Computed values

## CsK2I3 (space group P-3m1, No. 164), on the lattice of RbK2I3
r2SCAN results
static relative permittivity: 4.7

## Hf3ZrS2 (space group P-3m1, No. 164)
r2SCAN results
formation enthalpy: -1.18 eV per atom

## MgHfF6 (space group R-3, No. 148)
PBEsol results
B0: 56 GPa

## NiAu5 (space group Cmmm)
SevenNet-l3i5 (machine-learned potential) results
volume per atom: 17.1 A^3/atom